Computed values

Task: estimate the r2SCAN+U result for Ag6NiF8 [R-3, #148].
Answer: E_f -1.39 eV atom⁻¹

Task: estimate the r2SCAN meta-GGA result for NaLiLu2F8 [Cmcm, #63].
Answer: E_f -3.97 eV atom⁻¹

Q: What does r2SCAN meta-GGA give for Sr3In9Ge2 [Immm, #71]?
A: The E_f is -0.36 eV atom⁻¹.

Q: What does r2SCAN meta-GGA give for KTi3S6 [R-3, #148]?
A: The E_f is -1.62 eV atom⁻¹.